DFT results

With DFT-PBEsol, we obtain for the band of the Si-O stretch of OH bonded to Si (mixed with the Si-O stretch of O bonded to Hf and Si; one mode per cell) at the reacting site before the step (O)2Hf(NEtMe)2* + H2O → (O)2Hf(NEtMe)(OH)* + HNEtMe (earlier: Hf(NEtMe)4 binds at O-H and loses NEtMe as HNEtMe, then the grafted group loses NEtMe as HNEtMe to another O-H) on amorphous SiO2 with 4.1 OH/nm² (1.5 nm² cell) (remark: such values missed their lab check in r2SCAN+rVV10; one small patch, and a learned potential made the glass) a band position (harmonic approximation) of 967 1/cm.